First-principles data

Crystal; Space group; Theory; Calculated Eg (G0W0, no excitonic correction) [eV]
S1 Se2 Te1 Zn4; I4̄2m; G₀W₀@r²SCAN, before the exciton; 2.85
cadmium zinc selenide Cd₃ZnSe₄; P4̄3m; G₀W₀@r²SCAN, before the exciton; 1.88
Ge1 O6 Te1 Zn1; P312; G₀W₀@r²SCAN, before the exciton; 4.58
magnesium zinc selenide MgZnSe₂; Pmn2₁; G₀W₀@r²SCAN, before the exciton; 3.54